Calculated properties

Crystal  Space group  System  Method  Remark  Result
reaction SiH2I2* → SiH2I* + I* on Si-terminated IrSi(011) (axes b < a < c) precovered with 4.4 PF3 per nm²  -  cell cross-section 1.57 nm^2  harmonic transition-state theory on rev-vdW-DF2  this method missed its lab check on clean surfaces' barriers; an adsorbed state may be short-lived  log10 of the backward rate constant in s⁻¹ (300 °C, per site at unit coverages) -0.7
C  Fd-3m, cubic  point defect La_C, neutral charge state, 1 unpaired electron, defect concentration 1 × 10²⁰ cm⁻³  r2SCAN + T-matrix and Boltzmann transport  this method missed its lab check; leaves out scattering by the defect's spin or reorientation; rough, as its electronic state depends on the k-points; the force constants are rough  mean phonon-defect scattering rate from the mass change alone (4 THz) 10 ns⁻¹; mean phonon-defect scattering rate from the mass change alone (6 THz) 290 ns⁻¹; mean phonon-defect scattering rate from the mass change alone (8 THz) 620 ns⁻¹; mean phonon-defect scattering rate from the mass change alone (12 THz) 91 ns⁻¹; mean phonon-defect scattering rate from the mass change alone (16 THz) 57 ns⁻¹; mean phonon-defect scattering rate from the mass change alone (24 THz) 76 ns⁻¹
AlSb  -  point defect I_Sb, atoms exchanged with reservoirs of the pure elements  r2SCAN+rVV10 with HSE06 band edges  not checked against measurements  formation energy with Fermi level in mid gap 1.68 eV; most stable charge with Fermi level in mid gap 2 e
TiN/o-Hf0.5Zr0.5O2/TiN stack in short circuit ((001)-oriented Pca2_1 film, Ti-terminated (111) electrodes)  -  8 cation planes thick, ordered alloy, at -1% biaxial strain, rock-salt TiN strained to fit the film, abrupt single-domain model, polarization counted from cubic fluorite  spin-polarized r2SCAN+rVV10 on geometries relaxed without spin  the same calculation in r2SCAN+rVV10 missed its lab check; includes any change in the interface's bonding  change in the electron barrier on polarization switching (pointing away from the electrode minus toward it) -0.03 eV